Compound  Case  Functional  Remark  Initial-state ΔBE(O 1s) vs. the O mean in the defect-free film [eV]  Initial-state O 1s core-level shift (CLS) from the same atom's binding energy in the pristine structure [eV]
amorphous gallium zinc oxide with an atomic Ga:Zn ratio of 2:1  O atom (bonded to 2 Ga and 1 Zn; 3.47 Å from the defect) at an O vacancy (charge +2; the missing O was bonded to 2 Ga and 1 Zn; nearest metals Zn at 2.6 Å, Zn at 3.0 Å, Ga at 3.1 Å, Ga at 3.2 Å and Ga at 3.6 Å)  r2SCAN meta-GGA  not checked against measurements; a learned potential made the glass; without the cell's charged background, about 0.2 eV higher per unit of positive charge; with the core hole its sign may differ  0.55  0.28
amorphous InGaZnO4 quenched at 3 K/ps  O atom (bonded to 1 In, 1 Ga and 2 Zn; 3.52 Å from the defect) at interstitial H (charge -1; as a hydroxyl; nearest metals Ga at 2.4 Å, Zn at 2.4 Å, In at 2.5 Å, In at 2.8 Å and Ga at 3.3 Å)  r2SCAN meta-GGA  not checked against measurements; a learned potential made the glass; it may ionize in a larger cell; metals trap two of the electrons, and in HSE06 such forms are almost never as stable as charge +1; includes a lasting rearrangement of the glass; without the cell's charged background, about 0.2 eV higher per unit of positive charge; with the core hole its sign may differ  0.40  0.05